Simulation summary

At the PBEsol level, Ca5MgTe5S in Cm shows a directionally averaged hole effective mass (harmonic mean) of 0.367 mₑ.